YTlSeTe in P-6m2, no. 187 | WC | calculated maximum gap around the Fermi energy 0.935 eV | calculated energy separation between the highest filled and lowest empty states 0.935 eV
PbSnTe₂ in R3m, no. 160, Sn_Pb[0] defect, 28-atom simulation cell | r2SCANh | calculated maximum gap around the Fermi energy 0.903 eV | calculated energy separation between the highest filled and lowest empty states 0.903 eV